r2SCAN gives half-Heusler MgPdSb in F-43m, no. 216 a minimum principal-axis plasma energy ħω_p,min of 6.27 eV, a flat-surface absorptance averaged over the solar spectrum of 36 %, a LSPR quality factor −ε′/ε″ (λ = 250 nm) of 0.20, a reflectance R at λ = 250 nm of 42 % and a visible light transmittance of a film 10 nm thick of 86 %.

HSE06 predicts that K2 Mg1 O4 Ti1 in P2/m, no. 10 has a calculated Eg of 4.11 eV.

r²SCAN+rVV10 predicts that As2 B1 Na3 in R-3c, no. 167 has a crystal density of 2.65 g/cm^3 and a cohesive energy of the solid of 3.02 eV atom⁻¹.

r2SCAN gives Br6 Cu1 Rb2 Sc1 in Fm-3m, no. 225 (remark: without LO-TO splitting) a highest-frequency Γ mode without LO–TO splitting of 229 cm^-1.

anisotropic Eliashberg theory in PBEsol gives Re2BeAl in P4mm a Tc (aniso. Eliashberg) of 0.2 K.

a calculation of effective masses (r²SCAN on HSE06's structure, without spin-orbit coupling) predicts that O6 Sb1 Sn1 Y1 in P321, no. 150 has a hole effective mass in the lightest direction of 8.05 mₑ, an effective hole mass mh* along the direction of largest mass of 15.79 mₑ, a separation ΔE between the top valence band and the next lower band at the hole band edge of 0.06 eV, a minimum energy separation to the next conduction band for states near the CBM of 1.88 eV, a closest approach in energy of the top valence band to the next lower band around the VBM of 0.00 eV and a splitting between the spin-up and spin-down conduction band minima of 0.00 eV.

r2SCAN predicts that C1 Li1 Y1 in Cmcm, no. 63 has a cell volume per atom of 14.6 Å3/atom.

r2SCAN predicts that C3 K1 Sb1 Sn1 in P-3m1, no. 164 has an electrical resistivity of a square nanowire 8 nm wide at 300 K (r2SCAN) of 25.0 μΩ cm.

r²SCAN+rVV10 predicts that Ag2BiI5 in I4/m has a ΔHf of -0.34 eV atom⁻¹.

phonons at Γ and the response to a field (r²SCAN) gives spinel ZnGa2O4 in Fd-3m, no. 227 (temperature: 300, bands: hse06, carriers: holes, doping: 19) a relative permittivity εr (static, AMSET input) of 10.5 and an effective polar optical phonon energy of 76 meV.

r²SCAN+rVV10 gives I6 Sn1 Th1 in P-31c, no. 163 a net magnetization of 0.00 μ_B/atom.

r2SCAN gives Li2Si3B2O10 in C2 an intensity of the strongest IR band in the 770–1250 cm⁻¹ region relative to the total IR intensity at all frequencies of 9 %, a maximum IR mode intensity (770–1250 cm⁻¹) of 1189 km/mol per formula unit and a volume-normalized sum of IR mode intensities from 770 to 1250 cm⁻¹ of 60.74 km/mol per Å³.

HSE06 predicts that AlSbO4 in P2/c has a ΔHf of -2.13 eV atom⁻¹.

r²SCAN, from the Fermi surface predicts that Ba1 La1 Nb2 O6 in Fm-3m, no. 225 has an average unscreened plasma frequency of 4.01 eV.

r2SCAN predicts that Al1 Mg1 Si1 in P-62m, no. 189 has a net magnetization of 0.00 μ_B/atom.

r²SCAN+rVV10 predicts that Hg3 O4 S1 in Cm, no. 8 has a crystal density of 8.27 g/cm^3, an energy relative to competing phases of 14 meV/atom and a cohesive energy of the solid of 3.02 eV atom⁻¹.